DFT results

Within GFN1-xTB (tight binding), monoclinic ordered WS1.2Se0.8 (space group Cm) (remark: doubtful: it relaxed to a cell whose proportions differ from the given one's by over 8%) is found to have a calculated band gap of 1.52 eV.